Simulation summary

SiO2 (amorphous, surface OH: 4.1 nm⁻²), band of the bend of OH bonded to Si (the higher in wavenumber of 2 such; one mode per cell) at the reacting site before the step O-H* + HfCl4 → O-HfCl3* + HCl, cell covering 1.5 square nanometres / r2SCAN+rVV10 (remark: not checked against measurements; one small patch, and a learned potential made the glass) / IR intensity per cell with the field normal to the surface 8.4 km/mol